When a (311)-oriented surface of L12 Ni3Fe in Pm-3m (6.3 Å film) is calculated with optPBE-vdW, the density of electronic states g(E) within roughly 0.2 eV on either side of the Fermi level is 1.049 states/eV per atom, the spin polarization near EF is -65.93 % and the maximum local spin moment is 2.976 Bohr magnetons. We ran r2SCAN on a (11-20)-oriented surface of NiAuAgIn2 in P3m1 (8.8 Å film) (remark: doubtful) and found that its density of electronic states g(E) within roughly 0.2 eV on either side of the Fermi level is 0.493 states/eV per atom.